First-principles data

Within PBEsol+DMFT, BaSrAgCuO4 in #47 (under +2.4% shear between [100] and [001]) is found to have a largest long-lived d-shell local moment in the paramagnetic state of 0.016 μB, a largest unscreened (instantaneous) d-shell local moment of 0.391 μB and a quasiparticle mass enhancement factor m*/mb of 1.004.